First-principles data

optB88-vdW predicts that MoW5Ta in No. 42 (remark: doubtful: it includes the strain energy of another functional's geometry) has a formation energy of -0.03 eV per atom.

GGA-PBEsol predicts that Ni4TiSi3 in Cmm2 has a formation energy of -0.50 eV per atom.

SevenNet-0 (machine-learned potential) gives Ga2Al2NAs3 in No. 156 a formation energy of -0.30 eV per atom.

r²SCAN+rVV10 gives C2H6Cl5TaSe in No. 36 a formation energy of -0.78 eV per atom.